orthorhombic ordered Ta0.75Nb0.25W in Pmmm by r²SCAN+rVV10 → electronic density of states near the Fermi level (within about 0.4 eV) 0.725 states/eV per atom
trigonal Y3GeTe2 in P-3m1, neutral B(i), calculated in a cell of 24 atoms by DFT (LDA) → electronic density of states near the Fermi level (within about 0.4 eV) 0.379 states/eV per atom
tetragonal Y4Hf4Zn7Cd in I4/mmm, middle dopant pair by DFT (r2SCAN) → electronic density of states near the Fermi level (within about 0.4 eV) 0.625 states/eV per atom, defect pairing energy (negative when pairing is favourable) -0.078 eV
tetragonal Co2WSi2 in I4/mmm, Nb(W), 1 of 5 replaced by DFT-PBEsol (remark: doubtful: the average over energy may be far from the value at the Fermi level itself, and can even change the other way) → electronic density of states near the Fermi level (within about 0.4 eV) 0.680 states/eV per atom